compound; functional; remark; φBn [eV]; φBp [eV]
ZrRu2 on top of AlGaN2(10-10); r²SCAN with HSE06 band edges; this method failed its lab check; 1.92; 2.26
NbRh3 on top of GaAs(110); r²SCAN with HSE06 band edges; this method failed its lab check; 0.62; 0.61